Computed values

K2CdGeTe4 in I-42m was studied in evGW0@PBEsol, where its computed smallest direct gap equals 1.868 eV.